Computed values

r²SCAN gives tetragonal CuPt6Nb [P4/mmm] a density of states at the Fermi level of 0.81 per eV per atom.

r²SCAN predicts that Ca3Mg2Al [Cmmm] has a density of states at the Fermi level of 0.64 per eV per atom.

r²SCAN gives orthorhombic NdLiGe2 [Pnma] a density of states at the Fermi level of 0.28 per eV per atom.

r²SCAN gives hexagonal Sn2PdLa6 [P-62m] a density of states at the Fermi level of 0.90 per eV per atom.

r²SCAN predicts that Sr3Pd2Al2 [Pbcm] has a density of states at the Fermi level of 0.60 per eV per atom.

r²SCAN gives monoclinic Zn3Au2Pt2 [C2/m] a density of states at the Fermi level of 0.25 per eV per atom.

r²SCAN gives Sc2W2C3 [C2/m] a density of states at the Fermi level of 0.28 per eV per atom.

r²SCAN gives monoclinic Ga2ScLa2 [C2/m] a density of states at the Fermi level of 0.66 per eV per atom.

r²SCAN gives hexagonal Cu3Ni2Sr [P6/mmm] a density of states at the Fermi level of 0.44 per eV per atom.

r²SCAN gives Th2Co7 [R-3m] a density of states at the Fermi level of 1.04 per eV per atom.

r²SCAN predicts that tetragonal AuCo2Ti [P4/mmm] has a density of states at the Fermi level of 0.36 per eV per atom.

r²SCAN predicts that tetragonal Au5RuLa8 [I-4] has a density of states at the Fermi level of 1.08 per eV per atom.

r²SCAN predicts that hexagonal ZnAuTi [P-62m] has a density of states at the Fermi level of 0.35 per eV per atom.

r²SCAN predicts that orthorhombic CrMo2B2 [Immm] has a density of states at the Fermi level of 0.57 per eV per atom.

r²SCAN predicts that tetragonal Ga5Ir3 [P-4n2] has a density of states at the Fermi level of 0.067 per eV per atom.

r2SCAN+rVV10 predicts that Sr3SnBi4 [Pmn21] has a density of states at the Fermi level of 0.53 per eV per atom.